Simulation summary

zincite (zinc oxide), Au_Zn, charge 0, spin 1/2, about Cs symmetry, nucleus: O with 4 Zn at 1.97 to 2.00 Å, 5.31 Å from the atom with the most spin
functional: PBEsol on HSE06 geometries
¹⁷O quadrupolar coupling constant C_Q: -0.44 MHz
net spin within the atom's Voronoi cell: 0.012 electrons

bare Mo(110), dicarbonyl(methylcyclopentadienyl)(nitrosyl)molybdenum adsorbed on a full inhibitor layer of butanethiol (bound by BuSH → C4H9S* + ½ H2; 5.9 per nm²), 1.54 nm² cell
functional: optB88-vdW//r2SCAN+rVV10
remark: not checked against measurements
molecular adsorption energy, E(surface + molecule) − E(surface) − E(molecule): -0.59 eV

α-cristobalite SiO2(101) with 4.9 single silanols per nm², band of the N-N stretch of NH2 bonded to Hf and N (mixed with the wag of NH2 bonded to Hf and N; one mode per cell) at the reacting site after the step O-HfCl3* + N2H4 → O-HfCl2(NHNH2)* + HCl (earlier: HfCl4 binds at O-H and loses Cl as HCl), 1.6 nm² cell
functional: DFT-PBEsol
remark: the product may have lower forms
d_avg of the bonds involved in the stretching mode: 1.436 Å

the reactant complex of the gas-phase ligand exchange Ni(tmeda)Cl2 + BH3 → NiH(tmeda)Cl + BH2Cl, triplet; tmeda: tetramethylethylenediamine
functional: ωB97X-D3(BJ)
S − S(separated reactants) at 298 K and 1 bar: -141.8 J/(mol K)
Σq_Hirshfeld (atoms of reactant 1): 0.37 e
sum of atomic spin populations over the first reactant: 2.00

inward migration of C at the IrSi(011) surface with Si termination, axes b < a < c, 1.3 C atoms/nm², from its most stable site up to 2.15 Å deep to that 2.15 to 4.3 Å deep
functional: BEEF-vdW on rescaled rev-vdW-DF2 geometries
remark: not checked against measurements; a whole plane shifted sideways, so it may depend on the slab's size
energy barrier for the entire pathway, neglecting zero-point vibrational energy: 1.40 eV

amorphous Si3N4 with 4.3 NH2 and 4.3 NH per nm², reaction N-H* + MoO2Cl2 → N-MoO2Cl* + HCl at a full inhibitor layer of 2,2,6,6-tetramethyl-3,5-heptanedione (enol) (bound by Hthd + NH2* → C11H19O2* + NH3; 1.7 per nm²), less one molecule per cell,, 1.16 nm² cell, gas at 10 Pa
functional: transition-state theory on r2SCAN+rVV10
remark: not checked against measurements; its edge-sharing tetrahedra may be unusually reactive; one patch of a glass that a learned potential made; the reference layer relaxed to a lower form; the slab has a lower form; with estimated vibrations
log10[k_des(product) (s⁻¹)] at 400 °C: 12.1
log10 of the reaction probability per surface collision at 400 °C: -4.1

gas-phase reaction ZnH2 + NH3 → ZnH(NH2) + H2
functional: transition-state theory on PBE0-D3(BJ)
remark: not checked against measurements; the barrier from the reactants' complex may be much higher
log10 of the pseudo-first-order rate constant in s⁻¹ at 100 Pa of co-reactant and 200 °C: -5.8
log10 of the pseudo-first-order rate constant in s⁻¹ at 100 Pa of co-reactant and 300 °C: -4.0
log10 of the pseudo-first-order rate constant in s⁻¹ at 100 Pa of co-reactant and 400 °C: -2.7

Al(Me-amd)(C2H5) adsorbed on Al/Rh-terminated RhAl(110), Me-amd: N,N'-dimethylacetamidinate
functional: RPBE//rev-vdW-DF2
remark: the same calculation in rev-vdW-DF2 missed its lab check
formation energy w.r.t. Al(s) + CH4(g) + NH3(g) + H2(g): 5.33 eV

AgCl(100), reaction Ag(NMe2)* → Ag vacancy + Ag(NMe2)(g) at a top Ag atom (originally bonded to 4 Cl), 1.81 nm² cell
functional: rev-vdW-DF2//r2SCAN+rVV10
remark: not checked against measurements; includes a rearrangement of the surface; the whole slab distorted, so it may not be the real surface
energy cost of releasing the etch product from the surface into the gas phase: 2.68 eV

gas-phase ion-pair formation e⁻ + Si(O)MeCl → Si(O)Me⁺ + Cl⁻ + e⁻
functional: PBE0-D3(BJ)//ωB97X-D3(BJ)
remark: not checked against measurements
thermochemical threshold E_th(0 K): 9.24 eV

zinc-blende indium arsenide (F-43m, #216), Ta_In, net charge +2 e
functional: DFT-HSE06
remark: from a small supercell, whose images affect the defect strongly
Ta–As distance to the 4 nearest As neighbors: 2.49 Å
spring constant along the Ta–As axis for each of the 4 nearest As atoms: 8.7 eV/Å²

F⁻-induced Ge–H bond scission in the SiGe model cluster Ge(SiH3)F2–H in water, associative alternative to the lowest reaction path identified, at 1 M etchant with 3 more explicit waters
functional: r2SCAN-D4/SMD//B3LYP-D4
remark: this method missed its lab check; rough, as a constrained structure stands in for a saddle; ωB97M-V's barriers for Ge and SiGe are far above those from measured etch rates
largest free energy barrier at 25 °C measured from the reactants or any preceding minimum: 108.9 kJ/mol